DFT results

compound, case, functional, remark, ΔG⦵ at 25 °C [kJ/mol]
"aqueous conversion of [Si(C3H2O4)2(OH)(H2O)]⁻ (octahedral, singlet, ligand bound by 4 carboxyl O) to [Si(C3H2O4)2(OH)]⁻ (trigonal bipyramidal, singlet, ligand bound by 4 carboxyl O)", "balanced by liquid water; ligand, in any protonation state: malonate", r2SCAN-D4/SMD//B3LYP-D4 with no outer waters, not checked against measurements, -9.2
"the aqueous conversion of [TiO(H2PO4)2(H2O)3] (distorted octahedral, singlet, ligand bound by 2 phosphoryl O, protonated at phosphoryl O ×4) to [Ti(HPO4)(H2PO4)(OH)(H2O)2] (octahedral, singlet, ligand bound by 3 phosphoryl O, protonated at phosphoryl O ×3)", "balanced by liquid water; ligand, in any protonation state: phosphate", ωB97M-V/SMD//B3LYP-D4 with no outer waters, not checked against measurements, 20.1
"aqueous conversion of [CdCl2(OH)(H2O)2]⁻ (trigonal bipyramidal, singlet) to [CdCl2(OH)]⁻ (trigonal planar, singlet)", stoichiometry completed with H₂O(l), PBE0-D3(BJ)/SMD//B3LYP-D4 with no outer waters, not checked against measurements, -6.4
"aqueous conversion of [Si(C9H6NO)(OH)3] (trigonal bipyramidal, singlet, ligand bound by 1 phenolic O and 1 ring N) to [Si(C9H6NO)(OH)3] (tetrahedral, singlet, ligand bound by 1 phenolic O)", "ligand, in any protonation state: 8-hydroxyquinolinate", ωB97M-V/SMD//B3LYP-D4 with 12 explicit outer waters and a learned potential's vibrations, not checked against measurements; unsure by about 10 kJ/mol, 8.0
"aqueous conversion of [In(NH3)2(OH)(H2O)3]²⁺ (distorted octahedral, singlet) to [In(NH3)2(OH)(H2O)2]²⁺ (trigonal bipyramidal, singlet)", stoichiometry completed with H₂O(l), ωB97M-V/SMD//B3LYP-D4 with no outer waters, not checked against measurements, 9.6
"aqueous conversion of [Zr(O2)2(H2O)4] (dodecahedral, singlet, ligand bound by 4 O) to [Zr(HO2)(O2)(OH)(H2O)3] (dodecahedral, singlet, ligand bound by 3 O and 1 OH, protonated at coordinated O)", "balanced by liquid water; ligand, in any protonation state: peroxide", ωB97M-V/SMD//B3LYP-D4 with 12 explicit outer waters and a learned potential's vibrations, not checked against measurements; unsure by about 10 kJ/mol, 18.0
"the aqueous conversion of [Mn(NH3)(OH)(H2O)4]²⁺ (octahedral, quintet) to [Mn(NH3)(OH)(H2O)3]²⁺ (square pyramidal, quintet)", balanced by liquid water, ωB97M-V/SMD//B3LYP-D4 with no outer waters, not checked against measurements, 22.5
"aqueous conversion of [Ga(CH3S)(H2O)5]²⁺ (octahedral, singlet, ligand bound by 1 thiol S) to [Ga(CH3S)(H2O)4]²⁺ (trigonal bipyramidal, singlet, ligand bound by 1 thiol S)", "balanced by liquid water; ligand, in any protonation state: methanethiolate", r2SCAN-D4/SMD//B3LYP-D4 with no outer waters, not checked against measurements, 19.5
"aqueous conversion of [Ta(C2H3O2)2(OH)3] (distorted pentagonal bipyramidal, singlet, ligand bound by 4 carboxyl O) to [Ta(C2H3O2)(C2H4O2)(OH)4] (octahedral, singlet, ligand bound by 2 carboxyl O, protonated at carboxyl O)", "balanced by liquid water; ligand, in any protonation state: acetate", r2SCAN-D4/SMD//B3LYP-D4 with no outer waters, not checked against measurements, 11.8
"aqueous conversion of [Ce(C6H4O2)(H2O)7]⁺ (tricapped trigonal prismatic, doublet, ligand bound by 2 phenolic O) to [Ce(C6H4O2)(H2O)5]⁺ (capped trigonal prismatic, doublet, ligand bound by 2 phenolic O)", "balanced by liquid water; ligand, in any protonation state: catecholate", ωB97M-V/SMD//B3LYP-D4 with no outer waters, not checked against measurements, -10.4
"aqueous conversion of [La(C2O4)(H2O)7]⁺ (capped square antiprismatic, singlet, ligand bound by 2 carboxyl O) to [La(C2O4)(H2O)8]⁺ (tricapped trigonal prismatic, singlet, ligand bound by 1 carboxyl O)", "balanced by liquid water; ligand, in any protonation state: oxalate", ωB97M-V/SMD//B3LYP-D4 with no outer waters, not checked against measurements, 30.8
"aqueous conversion of [Sc(C2H6O7P2)(H2O)5]⁺ (capped octahedral, singlet, ligand bound by 2 phosphoryl O, protonated at alcohol O and phosphoryl O ×2) to [Sc(C2H6O7P2)(H2O)5]⁺ (pentagonal bipyramidal, singlet, ligand bound by 2 phosphoryl O, protonated at alcohol O and phosphoryl O ×2)", "ligand, in any protonation state: 1-hydroxyethane-1,1-diphosphonate", ωB97M-V/SMD//B3LYP-D4 with 12 explicit outer waters and a learned potential's vibrations, not checked against measurements; unsure by about 10 kJ/mol, 17.0
"the aqueous conversion of [Au(C2H4NO2)(H2O)] (linear, singlet, ligand bound by 1 amine N) to [Au(C2H5NO2)(OH)] (linear, singlet, ligand bound by 1 amine N, protonated at carboxyl O)", "balanced by liquid water; ligand, in any protonation state: glycinate", PBE0-D3(BJ)/SMD//B3LYP-D4 with no outer waters, not checked against measurements, -2.0
"aqueous conversion of [Co(NH3)2(OH)(H2O)3]⁺ (octahedral, quartet) to [Co(NH3)2(OH)(H2O)2]⁺ (trigonal bipyramidal, quartet)", stoichiometry completed with H₂O(l), ωB97M-V/SMD//B3LYP-D4 with no outer waters, not checked against measurements, -5.3
"the aqueous conversion of [Fe(C6H5O7)(OH)(H2O)2]⁻ (octahedral, sextet, ligand bound by 1 alcohol O and 2 carboxyl O, protonated at carboxyl O) to [Fe(C6H5O7)(OH)(H2O)]⁻ (trigonal bipyramidal, sextet, ligand bound by 1 alcohol O and 2 carboxyl O, protonated at carboxyl O)", "balanced by liquid water; ligand, in any protonation state: citrate", PBE0-D3(BJ)/SMD//B3LYP-D4 with no outer waters, not checked against measurements, 2.1
"aqueous conversion of [Mg(C3H2O4)(H2O)4] (octahedral, singlet, ligand bound by 2 carboxyl O) to [Mg(C3H2O4)(H2O)5] (octahedral, singlet, ligand bound by 1 carboxyl O)", "balanced by liquid water; ligand, in any protonation state: malonate", LC-ωPBE-D3(BJ)/SMD//B3LYP-D4 with no outer waters, not checked against measurements, 25.7
"aqueous conversion of [Hg(C2H8N2)(H2O)3]²⁺ (distorted square pyramidal, singlet, ligand bound by 2 amine N) to [Hg(C2H9N2)(OH)]²⁺ (linear, singlet, ligand bound by 1 amine N, protonated at amine N)", "balanced by liquid water; ligand, in any protonation state: ethylenediamine", PBE0-D3(BJ)/SMD//B3LYP-D4 with no outer waters, not checked against measurements, -23.3
"aqueous conversion of [Cu(C2O4)(OH)]²⁻ (linear, singlet, ligand bound by 1 carboxyl O) to [Cu(C2O4)(OH)]²⁻ (T-shaped, singlet, ligand bound by 2 carboxyl O)", "ligand, in any protonation state: oxalate", ωB97M-V/SMD//B3LYP-D4 with 12 explicit outer waters and a learned potential's vibrations, not checked against measurements; unsure by about 10 kJ/mol, 29.0
"the aqueous conversion of [YCl2(OH)(H2O)4] (pentagonal bipyramidal, singlet) to [YCl2(OH)(H2O)3] (octahedral, singlet)", balanced by liquid water, ωB97M-V/SMD//B3LYP-D4 with no outer waters, not checked against measurements, -1.3
"aqueous conversion of [WO2F(OH)2(H2O)]⁻ (distorted octahedral, singlet) to [WO3F]⁻ (tetrahedral, singlet)", stoichiometry completed with H₂O(l), ωB97M-V/SMD//B3LYP-D4 with no outer waters, not checked against measurements, 5.0
"aqueous conversion of [Cu(C4H13N3)(H2O)2]²⁺ (square pyramidal, doublet, ligand bound by 3 amine N) to [Cu(C4H13N3)(H2O)]²⁺ (square planar, doublet, ligand bound by 3 amine N)", "balanced by liquid water; ligand, in any protonation state: diethylenetriamine", ωB97M-V/SMD//B3LYP-D4 with no outer waters, not checked against measurements, 10.5
"aqueous conversion of [Ge(C2H2O3)(OH)2(H2O)] (trigonal bipyramidal, singlet, ligand bound by 1 alcohol O and 1 carboxyl O) to [Ge(C2H3O3)(OH)3] (tetrahedral, singlet, ligand bound by 1 alcohol O, protonated at carboxyl O)", "balanced by liquid water; ligand, in any protonation state: glycolate", LC-ωPBE-D3(BJ)/SMD//B3LYP-D4 with no outer waters, not checked against measurements, 7.1
"aqueous conversion of [RuF3(OH)3]²⁻ (octahedral, triplet) to [RuF3(OH)3]²⁻ (octahedral, singlet)", -, ωB97M-V/SMD//B3LYP-D4 with no outer waters, not checked against measurements, 61.7
"aqueous conversion of [Co(NH3)5(H2O)]²⁺ (octahedral, quartet) to [Co(NH3)5(H2O)]²⁺ (octahedral, doublet)", -, ωB97M-V/SMD//B3LYP-D4 with no outer waters, not checked against measurements, 34.9